Ba3 La4 Se9 in No. 146 by PBEsol -> Hill shear modulus 14.98 GPa, VRH-averaged elastic modulus E 40.32 GPa, C11 60.94 GPa, C12 38.44 GPa, C13 29.69 GPa
NaCl-type lanthanum phosphide by r2SCAN -> Hill shear modulus 47.94 GPa, VRH-averaged elastic modulus E 118.9 GPa, C11 169.2 GPa, C12 30.02 GPa, C44 37.20 GPa, Hill-averaged Poisson ratio 0.241
C4 Mo1 Nb2 W1 in No. 156 by PET-OMat-S (machine-learned potential) -> Hill shear modulus 166.6 GPa, VRH-averaged elastic modulus E 423.9 GPa, C11 532.3 GPa, C12 190.9 GPa, C13 161.5 GPa, C33 719.6 GPa
As2 Cu2 Pb1 Sr1 in No. 164 by HSE12 -> Hill shear modulus 38.14 GPa, VRH-averaged elastic modulus E 95.51 GPa, C11 133.5 GPa, C12 40.89 GPa, C13 39.24 GPa, C33 85.26 GPa
GaAl3PAs3 in Pm by PBEsol -> Hill shear modulus 41.95 GPa, VRH-averaged elastic modulus E 106.1 GPa, Hill-averaged Poisson ratio 0.265, Vickers hardness predicted by an empirical model 6.334 GPa, isotropic aggregate VP 5.874 km s⁻¹
Co1 Ni1 Ta1 in No. 194 by HSE06 -> Hill shear modulus 50.42 GPa, VRH-averaged elastic modulus E 141.7 GPa, C11 349.3 GPa, C12 252.5 GPa, C13 156.4 GPa, C33 408.8 GPa
Fe3 Ni5 in No. 10 by EAM (force field) -> Hill shear modulus 60.47 GPa, VRH-averaged elastic modulus E 159.8 GPa, max. Γ phonon freq. (computed cell) 307.5 cm⁻¹, Hill-averaged Poisson ratio 0.322, isotropic aggregate VP 5.182 km s⁻¹, transverse elastic wave velocity in the polycrystal 2.658 km s⁻¹
LaY2In in P4/mmm by MACE-MPA-0 (machine-learned potential) -> Hill shear modulus 24.02 GPa, VRH-averaged elastic modulus E 61.47 GPa, C11 77.21 GPa, C12 19.99 GPa, C13 40.80 GPa, C33 60.96 GPa
Cd3 Hg2 Mg1 S3 Te3 in No. 157 by SevenNet-l3i5 (machine-learned potential) -> Hill shear modulus 13.02 GPa, VRH-averaged elastic modulus E 35.22 GPa, max. Γ phonon freq. (computed cell) 319.2 cm⁻¹, alloy formation enthalpy from the P3m1 parent compounds MgCdSTe and HgCdSTe -0.819 meV atom⁻¹, Hill-averaged Poisson ratio 0.353, isotropic aggregate VP 3.203 km s⁻¹
As4 Mg2 Si1 Sn1 in No. 82 by SevenNet-l3i5 (machine-learned potential) -> Hill shear modulus 16.60 GPa, VRH-averaged elastic modulus E 45.13 GPa, C11 73.46 GPa, C12 47.41 GPa, C13 45.30 GPa, C33 61.09 GPa
Cs3 P1 S3 in No. 160 by SevenNet-l3i5 (machine-learned potential) -> Hill shear modulus 6.02 GPa, VRH-averaged elastic modulus E 15.87 GPa, C11 22.22 GPa, C12 7.06 GPa, C13 10.55 GPa, C33 34.88 GPa
LiGaGeSeS3 in P1 by PBEsol -> Hill shear modulus 15.80 GPa, VRH-averaged elastic modulus E 40.29 GPa, Hill-averaged Poisson ratio 0.275, isotropic aggregate VP 3.838 km s⁻¹, transverse elastic wave velocity in the polycrystal 2.138 km s⁻¹
Fe2NiRu5 in I4/mmm by PET-OMat-S (machine-learned potential) -> Hill shear modulus 136.1 GPa, VRH-averaged elastic modulus E 328.4 GPa, C11 308.1 GPa, C12 121.2 GPa, C13 128.8 GPa, C33 305.1 GPa
Hf2 N3 Sc1 in No. 71 by PET-MAD-S 1.6 (machine-learned potential) -> Hill shear modulus 157.7 GPa, VRH-averaged elastic modulus E 381.0 GPa, Hill-averaged Poisson ratio 0.208, isotropic aggregate VP 6.333 km s⁻¹, transverse elastic wave velocity in the polycrystal 3.846 km s⁻¹, elastic-constant Debye temperature TD 560.1 K
Cu1 Hf1 Y1 in No. 129 by MACE-MPA-0 (machine-learned potential) -> Hill shear modulus 31.42 GPa, VRH-averaged elastic modulus E 82.63 GPa, C11 101.9 GPa, C12 62.44 GPa, C13 55.74 GPa, C33 119.2 GPa
Ag1 Ga1 Hg2 Te4 in No. 121 by PET-OMat-S (machine-learned potential) -> Hill shear modulus 14.69 GPa, VRH-averaged elastic modulus E 38.73 GPa, C11 48.32 GPa, C12 30.01 GPa, C13 29.49 GPa, C33 44.58 GPa
Au2 Sb1 Zn1 in No. 160 by MACE-MPA-0 (machine-learned potential) -> Hill shear modulus 11.10 GPa, VRH-averaged elastic modulus E 31.74 GPa, C11 79.07 GPa, C12 66.88 GPa, C13 76.57 GPa, C33 113.3 GPa
Ge3 Pt4 Si1 Ti4 in No. 215 by PET-OMAD-S (machine-learned potential) -> Hill shear modulus 61.26 GPa, VRH-averaged elastic modulus E 162.8 GPa, max. Γ phonon freq. (computed cell) 342.3 cm⁻¹, alloy formation enthalpy from the F-43m parent compounds TiPtGe and TiPtSi -0.809 meV atom⁻¹, Hill-averaged Poisson ratio 0.329, isotropic aggregate VP 4.941 km s⁻¹
Cd5 Se1 Te4 in No. 160 by Stillinger-Weber (force field) -> Hill shear modulus 21.53 GPa, VRH-averaged elastic modulus E 55.63 GPa, C11 75.51 GPa, C12 30.57 GPa, C13 27.70 GPa, C33 78.60 GPa
Hg1 Rb2 Te1 in No. 225 by PET-OMat-S (machine-learned potential) -> Hill shear modulus 7.66 GPa, VRH-averaged elastic modulus E 19.07 GPa, C11 20.43 GPa, C12 8.47 GPa, C44 9.04 GPa, Hill-averaged Poisson ratio 0.245
Co1 In2 Pd2 in No. 156 by r2SCAN (remark: doubtful) -> Hill shear modulus 16.57 GPa, VRH-averaged elastic modulus E 47.30 GPa, C11 139.1 GPa, C12 112.8 GPa, C13 71.05 GPa, C33 180.1 GPa
Ba1 Cu1 La1 O4 in No. 107 by MACE-MPA-0 (machine-learned potential) -> Hill shear modulus 46.11 GPa, VRH-averaged elastic modulus E 118.1 GPa, C11 190.8 GPa, C12 61.03 GPa, C13 68.61 GPa, C33 87.90 GPa
iron in No. 225, under 5 GPa by PET-OMAD-S (machine-learned potential) -> Hill shear modulus 210.4 GPa, VRH-averaged elastic modulus E 519.7 GPa, C11 530.7 GPa, C12 224.6 GPa, C44 260.5 GPa, Hill-averaged Poisson ratio 0.235; vs observed: Fe (Im-3m) at ambient pressure: shear modulus = 80.26 GPa (298 K), Young's modulus = 197 GPa (298 K); Fe (α, Im-3m) at ambient pressure: Poisson's ratio = 0.28 (293 K)
BaCaCdSb2 in Cmc21 by PET-MAD-S 1.6 (machine-learned potential) -> Hill shear modulus 24.24 GPa, VRH-averaged elastic modulus E 59.25 GPa, Hill-averaged Poisson ratio 0.222, isotropic aggregate VP 3.568 km s⁻¹, transverse elastic wave velocity in the polycrystal 2.132 km s⁻¹, elastic-constant Debye temperature TD 218.5 K
As4 Ga7 Sb3 in No. 160 by PET-OMat-S+D3(BJ) (machine-learned potential) -> Hill shear modulus 32.38 GPa, VRH-averaged elastic modulus E 81.71 GPa, C11 104.4 GPa, C12 35.75 GPa, C13 29.56 GPa, C33 116.2 GPa
Ga5 In1 P6 in No. 156 by GFN1-xTB (tight binding) -> Hill shear modulus 37.44 GPa, VRH-averaged elastic modulus E 95.51 GPa, C11 123.6 GPa, C12 47.78 GPa, C13 36.11 GPa, C33 151.9 GPa
Ge2 Si2 Ta1 W1 in No. 38 by PET-OMat-S (machine-learned potential) -> Hill shear modulus 130.2 GPa, VRH-averaged elastic modulus E 311.9 GPa, Hill-averaged Poisson ratio 0.197, isotropic aggregate VP 5.758 km s⁻¹, transverse elastic wave velocity in the polycrystal 3.536 km s⁻¹, elastic-constant Debye temperature TD 470.6 K
Sc3Al2N5 in I4/mmm by PET-OMAD-S (machine-learned potential) -> Hill shear modulus 168.2 GPa, VRH-averaged elastic modulus E 398.5 GPa, C11 450.3 GPa, C12 58.11 GPa, C13 121.3 GPa, C33 394.2 GPa
Be2F3I in Cm by PET-MAD-S 1.6+D3(BJ) (machine-learned potential) -> Hill shear modulus 9.51 GPa, VRH-averaged elastic modulus E 23.34 GPa, Hill-averaged Poisson ratio 0.227
barium triselenide in No. 63 by PET-OMat-S+D3(BJ) (machine-learned potential) -> Hill shear modulus 7.52 GPa, VRH-averaged elastic modulus E 20.20 GPa, Hill-averaged Poisson ratio 0.343, isotropic aggregate VP 2.588 km s⁻¹, transverse elastic wave velocity in the polycrystal 1.264 km s⁻¹, elastic-constant Debye temperature TD 131.8 K
Li4AgAu3Se4 in C2/m by SevenNet-l3i5 (machine-learned potential) -> Hill shear modulus 5.42 GPa, VRH-averaged elastic modulus E 15.33 GPa, Hill-averaged Poisson ratio 0.415, isotropic aggregate VP 2.408 km s⁻¹, transverse elastic wave velocity in the polycrystal 0.919 km s⁻¹, elastic-constant Debye temperature TD 110.0 K
zinc-blende magnesium selenide by PBEsol -> Hill shear modulus 15.04 GPa, VRH-averaged elastic modulus E 40.86 GPa, C11 59.10 GPa, C12 42.54 GPa, C44 22.42 GPa, max. Γ phonon freq. (computed cell) 314.9 cm⁻¹